Task: estimate the r2SCAN+rVV10 result for the reaction Si-O-H* + HfCl4 → Si-O-HfCl3* + HCl (next cycle's ligand exchange; following O-H* + SiCl4 → O-SiCl3* + HCl and then O-SiCl3* + H2O → O-SiCl2(OH)* + HCl and then O-SiCl2(OH)* + H2O → O-SiCl(OH)2* + HCl and then O-SiCl(OH)2* + H2O → O-Si(OH)3* + HCl; the grafted Si is bonded to one O of the surface) on hydroxylated (101) surface of α-cristobalite SiO$_2$, 4.9 OH nm⁻², all single silanols (1.63 nm² cell) (remark: not checked against measurements).
Answer: adsorption energy before reaction (negative if bound) -1.50 eV, reaction energy (from the separated reactants to the separated products) -0.56 eV, reaction energy (from the separated reactants to the adsorbed products, before desorption) -0.93 eV and desorption energy of the gaseous product 0.38 eV

Q: What does rev-vdW-DF2//r2SCAN+rVV10 give for the etch step (*Si)3Si• + FNO(g) → (*Si)3SiF + NO(g) (the dangling bond taking F from FNO) on H/Si(111) at a coverage of one H on every top-layer Si atom (1.15 nm² cell) (remark: not checked against measurements)?
A: The adsorption energy before reaction (negative if bound) is -1.27 eV.

Task: estimate the HSE06-D3(BJ)//r2SCAN+rVV10 with a ωB97M-V cluster correction result for the reaction H(g) + SiH3* → SiH2* + H2(g) (abstraction by a radical) at a surface C atom on otherwise H-capped (000-1) surface of the 4H polytype of SiC (a neighbouring C bears H, 0.98 nm² cell) (remark: not checked against measurements).
Answer: adsorption energy before reaction (negative if bound) -0.02 eV, reaction energy (from the separated reactants to the separated products) -0.54 eV, reaction energy (from the separated reactants to the adsorbed products, before desorption) -0.59 eV and desorption energy of the gaseous product 0.05 eV

Q: What does HSE06-D3(BJ)//r2SCAN+rVV10 give for the reaction H(g) + Cl* → HCl(g) (abstraction by a radical) at a surface Si atom on Cl-covered Si(001)-2×1, with one Ge atom just under the site (2.36 nm² cell) (remark: not checked against measurements)?
A: The adsorption energy before reaction (negative if bound) is -0.02 eV, the reaction energy (from the separated reactants to the separated products) is -0.31 eV, the reaction energy (from the separated reactants to the adsorbed products, before desorption) is -0.55 eV and the desorption energy of the gaseous product is 0.24 eV.

Q: What does rev-vdW-DF2//r2SCAN+rVV10 give for the ligand transfer F* + AlCl(CH3)2 → Cl* + AlF(CH3)2, which hands Cl to a top Hf atom (originally bonded to 5 F and 1 O) on am-HfO$_2$ with 6.7 F per nm² of surface (1.19 nm² cell) (remark: not checked against measurements; one patch of a glass that a learned potential made; the surface is metastable, as it has a lower form)?
A: The adsorption energy before reaction (negative if bound) is -1.63 eV, the reaction energy (from the separated reactants to the separated products) is 0.02 eV, the reaction energy (from the separated reactants to the adsorbed products, before desorption) is -1.57 eV and the desorption energy of the gaseous product is 1.59 eV.

Task: estimate the HSE06-D3(BJ)//r2SCAN+rVV10 result for the etch step (*N)2(*NH)Si(OCH3) + HF(g) → (*N)2(*NH)SiF + CH3OH(g) (HF replacing OCH3) on β-Si$_3$N$_4$(0001) slab capped with 6.0 NH$_2$/nm² and 6.0 NH/nm² (1.50 nm² cell) (remark: not checked against measurements).
Answer: adsorption energy before reaction (negative if bound) -0.65 eV, reaction energy (from the separated reactants to the separated products) -0.42 eV, reaction energy (from the separated reactants to the adsorbed products, before desorption) -0.83 eV and desorption energy of the gaseous product 0.41 eV